First-principles data

Crystal	Symmetry	Case	Functional	Remark	Result
W on Si's site near the interface of SiO2 on Si(001) (model 3)	-	1.4 Å into the amorphous SiO2 from interface 2, at a site bonded to 4 O	TASK	one site in one model; not converged with the cell's size; the same calculation in HSE06 missed its lab check	effective correlation energy U (charge +1) 0.82 eV
O interstitial in 1:2:1 (In:Ga:Zn) amorphous In-Ga-Zn oxide	-	at a site where it rests at charge 0 as a peroxide ion, with O bonded to Ga at 1.87 Å, Zn at 2.22 Å, and O bonded to Zn at 1.96 Å, In at 2.15 Å	hybrid DFT (HSE06)	a learned potential made the glass; not checked against measurements, and a related check on crystals missed; a single hole may be bound too weakly; one site in one model; includes a lasting rearrangement of the glass	transition level below conduction band (0/-1) 0.83 eV; transition level above valence band (0/-1) 1.98 eV; transition level above valence band (-1/-2) 1.29 eV
α-cristobalite SiO₂(101) with a single-silanol surface concentration of 4.9 × 10¹⁴ cm⁻²	-	reaction O-SnMe3* + H2O → O-SnMe2(OH)* + CH4 (co-reactant's ligand exchange; following O-H* + SnMe4 → O-SnMe3* + CH4; the grafted Sn is bonded to one O of the surface), 1.63 nm² cell	HSE06-D3(BJ)//r2SCAN+rVV10	-	lowest unoccupied level of the slab (after the step, with any gaseous product gone, relative to vacuum) -1.17 eV
uncovered (1̄11) face of HfO₂ in the monoclinic phase	-	one impact of a neutral 25 eV O atom, incident along the normal, on a line that passes 0.80 Å from O 1.2 Å below the top and 1.59 Å from Hf 1.2 Å below the top, slab at 0 K	r2SCAN molecular dynamics	one trajectory, not a mean	greatest depth of the O (below the host's highest atom, negative above it) 3.07 Å; closest approach of the projectile to any Hf atom 1.51 Å; closest approach of the projectile to any O atom 1.06 Å; greatest recoil energy of any of the slab's O atoms 7.71 eV; greatest recoil energy of any of the slab's Hf atoms 1.80 eV
the reactant complex of the gas-phase protolysis TaF5 + CH3CH2OH → Ta(CH3CH2O)F4 + HF	-	singlet	r2SCAN-D4//ωB97X-D3(BJ)	not checked against measurements	enthalpy at 298 K relative to the separated reactants -108.1 kJ/mol
5-atom Zn cluster on CH₃-covered Si(111) with full coverage of one CH₃ on each top-layer Si atom	-	unreacted with the surface	rev-vdW-DF2	the same calculation in r2SCAN+rVV10 missed its lab check	energy of the heaped or upright form less the flat-lying form -0.27 eV
WF6 adsorbed on hydroxylated monoclinic ZrO2(-111), with 2.3 terminal OH, 2.3 bridging OH and 2.3 H2O per nm²	-	coverage 0.75 per nm², intact	RPBE-D3//r2SCAN+rVV10	not checked against measurements; partly dissociated, with a bond stretched by over 18%; a bond of the surface opens	adsorption energy (negative if bound) -1.38 eV
hydroxylated wurtzite ZnO(0001) surface with 5.6 OH per nm² in bridge sites	-	surface Zn atom (bonded to 4 O; 1.3 Å below the adsorbate-free surface's top heavy atom; one of 4 alike) beside intact adsorbed C2H4, coverage 0.92 per nm²	HSE06 ΔSCF on r2SCAN+rVV10 geometries	the slab has an unscreened polarization field; the slab's own field lowers the top's lines by roughly 0.2 eV against the substrate's; its calibration, in a metal, may not carry over; a bond of the surface opens	core-level Zn 2p3/2 binding energy (from the vacuum level of the adsorbate-free surface, calibrated to one measured line) 1024.52 eV
MoHF₄···SiF(CH₃)₃ product complex formed by gas-phase ligand exchange between MoF₅ and SiH(CH₃)₃	-	doublet	r2SCAN-D4//ωB97X-D3(BJ)	not checked against measurements	enthalpy at 298 K relative to the separated reactants -85.7 kJ/mol
CaMgSi₂O₆ with an amorphous structure	-	one H2O molecule, at one cell's bottleneck, centred 1.93 Å from the nearest atom of the undisturbed glass, closest contact H to O 1.53 Å	PBE0-D3(BJ) on r2SCAN+rVV10 geometries	not checked against measurements; a learned potential made the glass; bonds of the glass change; for the intact gas, which may also react with the glass; a lower path may be missing	barrier to permeation (highest point of the easiest path through the glass, relative to the free gas) 0.28 eV; barrier to diffusion (highest point of the easiest path through the glass, relative to the lowest site) 1.52 eV
SiCl₂I* dissociation to SiCl₂* and I* on Mo/Si-terminated t-MoSi₂(110)	-	-	harmonic transition-state theory on optB88-vdW//rev-vdW-DF2	the same calculation in rev-vdW-DF2 missed its lab check on barriers	log10 of the backward rate constant in s⁻¹ (300 °C, per site at unit coverages) 12.1
reaction TiF4* + Al* → TiF3* + AlF* on Al-terminated γ-TiAl(110) precovered with 17.5 Al per nm²	-	1.37 nm² cell	harmonic transition-state theory on optB88-vdW//rev-vdW-DF2	the same calculation in rev-vdW-DF2 missed its lab check on clean surfaces' barriers; the barrier may be too low, as DFT didn't follow the whole path; may be too fast, as any rise to the separated fragments isn't counted	log10 of the forward rate constant in s⁻¹ (200 °C, per site at unit coverages) 4.4; log10 of the forward rate constant in s⁻¹ (300 °C, per site at unit coverages) 6.1; log10 of the forward rate constant in s⁻¹ (400 °C, per site at unit coverages) 7.2
ZnInGaO₄	R3m	oxygen-site phosphorus (PO), ordered model, (3 Ga + 1 Zn)-coordinated O site, charge -1, no free-carrier scattering, 1e20 defects/cm³	r2SCAN + T-matrix and Boltzmann transport	this method missed its lab check on dopants that give free carriers; the defect's scattering is probably a little low; the real, disordered material conducts heat much less well	lattice thermal conductivity at 300 K (along c) 13.3 W/(m K)
GaP (space group F-43m) doped with Si to 1.5×10²¹ cm⁻³ (6.25% substitution of P)	-	periodic array of neutral dopants, at the undoped r2SCAN lattice, no spin-orbit coupling	TASK on r2SCAN geometries	not checked against measurements	Fermi level below the valence band edge (undoped host with as many holes in rigid bands) 0.356 eV; density of states at the Fermi level (undoped host with as many holes in rigid bands) 6.9e+21 per eV per cm³
InP	-	nitrogen-phosphorus pair (NP–PIn), charge +1, spin 1/2, about C3v symmetry, nucleus: N with 3 In at 2.21 Å, part of the defect and with the most spin	r2SCAN on HSE06 geometries	this charge is never the stable one; in a test radical the isotropic part was over 25% off the all-electron value	isotropic ¹⁴N hyperfine coupling a 59.4 MHz; axial ¹⁴N hyperfine coupling b (A∥ = a + 2b) 36.8 MHz
TaN	P6̄m2	Hf solute, rich limits set by the pure elements or spontaneous vacancies, ignoring other compounds	optB86b-vdW on r2SCAN geometries	the same calculation in r2SCAN missed its lab check	equilibrium activation energy of diffusion by Ta vacancies, from its most stable site (Ta-rich) 7.17 eV; equilibrium activation energy of diffusion by Ta vacancies, from its most stable site (N-rich) 4.50 eV
Si-H bond cleavage of cluster SiH(GeH₃)₂-H (SiGe model) by OH⁻(aq) with N(CH₃)₄⁺(aq)	-	3 further explicit waters, etchant at 1 mol/L, its parts already together, associative path	ωB97M-V/SMD//B3LYP-D4	this method missed its lab check; in ωB97M-V/SMD it lies below a neighboring minimum, so is no barrier from that side	Gibbs energy of the third transition state relative to the separated reactants (H transfer, 25 °C) 48.5 kJ/mol
zircon-type HfSiO₄	-	hafnium-site cobalt (CoHf), charge -1, spin 2, about C2v symmetry, nucleus: O with 1 Si at 1.63 Å, 1 Co at 2.03 Å and 1 Hf at 2.23 Å, 2.03 Å from the atom with the most spin, mean of 2 alike	r2SCAN on HSE06 geometries	in a test radical the isotropic part was over 25% off the all-electron value	isotropic ¹⁷O hyperfine coupling a -18.1 MHz; axial ¹⁷O hyperfine coupling b (A∥ = a + 2b) -2.56 MHz
polar orthorhombic (Pca21) HfO2 with Mg on 6.25% of the cation sites and Nb on 12.5% of the cation sites	-	stress-free, one quasi-random Hf26Nb4Mg2O64 cell	DFT (r2SCAN)	not checked against measurements	Hill bulk modulus 194 GPa; Hill shear modulus 107 GPa
TaC	Fm3̄m	osmium diffusing by the vacancy mechanism, on Ta's site, paired with a vacancy of Ta	DFT (r2SCAN)	not checked against measurements; activation energies built on it missed their lab check	migration barrier (in all three dimensions) 4.69 eV; top of the highest hop in which the guest moves (above the lowest guest-vacancy pair) 3.24 eV
wurtzite AlN	P63mc	Ti on Al's site next to Zr on Al's site, charge 0, spin 1, about Cs symmetry, nucleus: Al with 4 N at 1.88 to 1.91 Å, 3.02 Å from the atom with the most spin, mean of 2 alike	PBEsol on HSE06 geometries	the ground state is unsure; the isotropic part lacks core polarization	isotropic ²⁷Al hyperfine coupling a 5.77 MHz; axial ²⁷Al hyperfine coupling b (A∥ = a + 2b) 0.48 MHz
isolated In adatom on clean anatase TiO₂(101)	-	-	DFT (PBEsol)	the same calculation in r2SCAN+rVV10 missed its lab check on barriers	hopping diffusion barrier in the easiest direction 0.436 eV; hopping diffusion barrier in the second easiest direction 0.875 eV
electrode reaction [Cu(C₆H₈N₃O₂)(H₂O)₄]⁺ + e⁻ ⇄ [Cu(C₆H₈N₃O₂)(H₂O)] + 3H₂O (aqueous)	-	ligand, in any protonation state: L-histidinate	r2SCAN-D4/SMD//B3LYP-D4 with no outer waters and a literature proton hydration energy	the same calculation in ωB97M-V/SMD missed its lab check; the method's mean absolute error on like measurements is 0.26 V	standard reduction potential vs SHE -0.12 V
gas-phase reaction HfI3 → HfI2 + I	-	-	CCSD(T)//PBE0-D3(BJ)	not checked against measurements	reaction enthalpy at 298 K 346.7 kJ/mol
aqueous-phase reaction Si(SiH₃)(OH)₂-SiH₃ + HF in the presence of HCl (Si–Si cleavage, Si cluster model)	-	3 further explicit waters, etchant at 1 mol/L, its parts already together, associative path	ωB97M-V/SMD//B3LYP-D4	this method missed its lab check	Gibbs energy of the reactant complex relative to the separated reactants (25 °C) 13.1 kJ/mol
beta-Ga₂O₃	-	calcium-vacancy pair (CaGa–VGa), on the Ga site with 4 O neighbours at a mean 1.84 Å and the Ga site with 4 O neighbours at a mean 1.84 Å, net spin 3 μB at charge +3 and 4 μB at charge +2	HISS	it has rearranged away from the named sites; the same atoms are lower as another defect; the spin is unsure; one charge is never the lowest (negative U)	mass-weighted displacement ΔQ between the charge states (+3/+2) 4.58 amu^½ Å; largest displacement of an atom between the charge states (+3/+2) 0.71 Å
Al₄Sb₃As	P4̄3m	aluminum-site copper (CuAl), an ordered alloy, in the growth that favours it most, with chemical potentials relative to the elements of -0.11 eV for Cu and -0.48 eV for Al	r2SCAN+rVV10 with HSE06 band edges	not checked against measurements	formation energy with Fermi level at valence band top (charge 0) 1.66 eV; formation energy with Fermi level at valence band top (charge -2) 3.11 eV
alpha-Al₂O₃	R3̄c	tantalum interstitial (Taᵢ), charge 0, spin 1/2, about C1 symmetry, nucleus: O with 3 Al at 1.81 to 1.93 Å and 1 Ta at 2.18 Å, 2.18 Å from the atom with the most spin	hybrid DFT (HSE06)	the sign means little, as η is near 1	quadrupole coupling eQVzz/h of ¹⁷O -1.40 MHz; field-gradient asymmetry η 0.99
O vacancy near the interface of nitrided SiO2 on 4H-SiC(11-20)	-	3.4 Å into the amorphous SiO2 from interface 1, at a site bonded to 2 Si	DFT (r2SCAN)	one site in one model; one charge is only metastable; the same calculation in HSE06 missed its lab check	transition level above valence band of 4H-SiC (+2/+1) -0.34 eV; transition level above valence band of 4H-SiC (+2/0) -0.78 eV; transition level above valence band of 4H-SiC (+1/0) -1.23 eV
NO adsorbed on Cl-terminated Ge(100)-(2×1) with one Cl per dimer atom	-	coverage 0.78 per nm², reacted: its N on 2 Ge, inserted into a surface bond, and in the surface 1 Ge-Ge bond opened	HSE06-D3//r2SCAN+rVV10	not checked against measurements; other products may be lower	reactive adsorption energy from the gas (negative if exothermic) -0.35 eV
β-ZrF₄(100) with one ZrF₄ adunit	-	reaction Zr(OCH3)3* + F* → ZrF(OCH3)3(g) at the added Zr atom (originally bonded to 6 F), 1.54 nm² cell	ωB97M-V//r2SCAN+rVV10	not checked against measurements	desorption energy of the etch product 3.10 eV
the gas-phase reaction RuI3 → RuI2 + I	-	-	CCSD(T)//PBE0-D3(BJ)	not checked against measurements; the program warned about an electronic state; spin-orbit coupling is treated only roughly	reaction enthalpy at 298 K 163.7 kJ/mol